Calculated properties

| crystal | space group | case | functional | electronic DOS in a window of about ±0.4 eV centered on the Fermi energy [states/eV per atom] |
|---|---|---|---|---|
| ZrCu5 | P6/mmm | neutral Cu vacancy (12-fold site), 36-atom cell | WC | 0.717 |
| SrMg8Zn4 | I4/mmm | neutral Sr vacancy, 52-atom cell | r2SCAN | 0.383 |
| Pt2In3 | #164 | Ag_Pt center, 5.56% Ag-doped | OFR2 | 0.243 |
| W3ReSe8 | #25 | Nb_W center (site 3 of 3), 1/6 substitution | mBEEF | 0.305 |